compound  space group  experimental value  method  result
iron(III) oxychloride  No. 59  band gap = 1.9 eV  HSE06  theoretical Eg 2.93 eV
Ag3VTe4  Pmn21  -  r²SCAN+rVV10  mean Ag Bader volume 24.6 Å^3; mean V Bader volume 13.1 Å^3; mean Te Bader volume 38.5 Å^3
Sr2NiFeO6  Fm-3m  -  r²SCAN+U  orbital-resolved DOS at EF for Sr 4d (eV⁻¹ per Sr atom) 0.020; orbital-resolved DOS at EF for Ni 3d (eV⁻¹ per Ni atom) 0.14; orbital-resolved DOS at EF for Fe 3d (eV⁻¹ per Fe atom) 0.067; orbital-resolved DOS at EF for O 2p (eV⁻¹ per O atom) 0.53
TiV4Fe5  P4/mmm  -  r2SCAN  mean Ti Bader volume 10.2 Å^3; mean V Bader volume 10.7 Å^3; mean Fe Bader volume 15.1 Å^3
BaMn2Sn2  No. 139  -  r2SCAN  intensity reflection coefficient at 450 nm 49 %; intensity reflection coefficient at 550 nm 47 %; intensity reflection coefficient at 633 nm 49 %; intensity reflection coefficient at 650 nm 50 %
PbTm2S4  No. 62  -  r²SCAN shifted to the HSE06 gap  refractive index for 589 nm light polarised parallel to the a-axis 2.80; refractive index for 589 nm light polarised parallel to the b-axis 2.82; nc(589 nm) 2.81
CsSi(P2O7)F  No. 4  -  r2SCAN  average net Bader charge per Cs atom 0.93 e; average net Bader charge per Si atom 3.39 e; average net Bader charge per P atom 3.90 e; average net Bader charge per O atom -1.61 e; average net Bader charge per F atom -0.88 e
BaSr2Ag2Sn2  No. 166  -  r2SCAN  average net Bader charge per Ba atom 1.32 e; average net Bader charge per Sr atom 1.27 e; average net Bader charge per Ag atom -0.65 e; average net Bader charge per Sn atom -1.29 e
Ti2IrPt  No. 123  -  r2SCAN  modulus of rigidity 91.2 GPa; Young's modulus 241 GPa; Poisson coefficient 0.32; mass density 13.2 g/cm³; B 225 GPa; A^U 0.36
CuNiF6  No. 148  -  r²SCAN+U  bulk modulus B0 46 GPa
Li2Sr2Nb4O13  I4/mmm  -  r²SCAN with spin–orbit coupling  valence-band spin splitting 0.00 meV; linear-in-k valence-band spin-splitting parameter 0.00 eV Å; conduction-electron spin splitting 0.00 meV; conduction band spin splitting parameter αc 0.00 eV Å
HgSnSe  No. 67  -  r²SCAN+rVV10  interband ε2 at 3 eV 20; interband ε2 at 5 eV 4.9
BaPt2Sb2  C2/m  -  r2SCAN  orbital-resolved DOS at EF for Ba 5d (eV⁻¹ per Ba atom) 0.42; orbital-resolved DOS at EF for Pt 5d (eV⁻¹ per Pt atom) 0.37; orbital-resolved DOS at EF for Sb 5s (eV⁻¹ per Sb atom) 0.062; orbital-resolved DOS at EF for Sb 5p (eV⁻¹ per Sb atom) 0.48
Tl2MgSiS4  No. 121  -  r2SCAN  formation energy -0.91 eV atom⁻¹
La6SeBr8  No. 148  -  r²SCAN+rVV10  width of the hyperbolic region 1.05 eV; average interband dielectric loss factor ε″ over the 800–2500 nm band 5.7
Ag2Zn4Ga  No. 12  -  r2SCAN  mean Ag Bader volume 19.1 Å^3; mean Zn Bader volume 14.8 Å^3; mean Ga Bader volume 15.0 Å^3
LaAgIn3  No. 12  -  r2SCAN  orbital-resolved DOS at EF for La 5d (eV⁻¹ per La atom) 0.68; orbital-resolved DOS at EF for La 4f (eV⁻¹ per La atom) 0.094; orbital-resolved DOS at EF for Ag 4d (eV⁻¹ per Ag atom) 0.044; orbital-resolved DOS at EF for In 5s (eV⁻¹ per In atom) 0.052; orbital-resolved DOS at EF for In 5p (eV⁻¹ per In atom) 0.29
AuRu(PO4)2  P-1  -  r²SCAN shifted to the HSE06 gap  static refractive index n(0) 2.33; electronic contribution to the dielectric constant 5.42; refractive index n (λ = 589 nm) 3.68; long-wavelength birefringence 0.555; birefringence Δn at 589 nm 2.528; direct absorption onset at α = 1 μm⁻¹ 1.99 eV
KUOS2  No. 11  -  r²SCAN+rVV10  mean K Bader volume 21.1 Å^3; mean U Bader volume 18.4 Å^3; mean O Bader volume 18.5 Å^3; mean S Bader volume 33.0 Å^3
NaCeIn2Br6  No. 146  -  r²SCAN+U  opposite-spin valence band edge below the VBM 0.46 eV; opposite-spin conduction band edge above the CBM 0.86 eV
BaRuPoO6  No. 149  -  r2SCAN  unsigned quadrupole coupling constant (QCC) of O 4.81 MHz; highest nuclear quadrupole resonance frequency of oxygen 1.31 MHz
FeGaCl6  No. 8  -  r²SCAN+U+rVV10  EFG Vzz (Fe) 9.90 ×10²¹ V/m²; Fe quadrupolar asymmetry parameter ηQ 0.93; EFG Vzz (Ga) -9.92 ×10²¹ V/m²; Ga quadrupolar asymmetry parameter ηQ 0.84; unsigned quadrupole coupling constant (QCC) of Ga 41.0 MHz; highest nuclear quadrupole resonance frequency of gallium 22.8 MHz
ZnInGaSn  No. 216  -  r2SCAN  orbital-resolved DOS at EF for Zn 3d (eV⁻¹ per Zn atom) 0.008; orbital-resolved DOS at EF for In 5s (eV⁻¹ per In atom) 0.13; orbital-resolved DOS at EF for In 5p (eV⁻¹ per In atom) 0.36; orbital-resolved DOS at EF for Ga 4s (eV⁻¹ per Ga atom) 0.11; orbital-resolved DOS at EF for Ga 4p (eV⁻¹ per Ga atom) 0.30; orbital-resolved DOS at EF for Sn 5s (eV⁻¹ per Sn atom) 0.090
Cu2CdGeTeSe3  Cm  -  r²SCAN+rVV10  mean Cu Bader volume 15.6 Å^3; mean Cd Bader volume 21.9 Å^3; mean Ge Bader volume 17.7 Å^3; mean Te Bader volume 35.1 Å^3; mean Se Bader volume 28.8 Å^3